Simulation summary

one Ir atom on free-standing monolayer 1H-MoS2 with a 21.8° tilt boundary of pentagons and heptagons, with S-S bonds by RPBE on r2SCAN+rVV10 geometries (remark: the same calculation in r2SCAN+rVV10 missed its lab check) -> adsorption energy at the most stable site, relative to the isolated atom (positive = bound) 6.42 eV, energy of the lowest-energy site referenced to the adatom on the pristine sheet -3.97 eV
single Ag adatom on a free-standing pristine 1H-WSe2 monolayer by RPBE on r2SCAN+rVV10 geometries (remark: the same calculation in r2SCAN+rVV10 missed its lab check) -> adsorption energy at the most stable site, relative to the isolated atom (positive = bound) 0.07 eV, ΔE_TS for atom permeation, referenced to the gas-phase atom 5.31 eV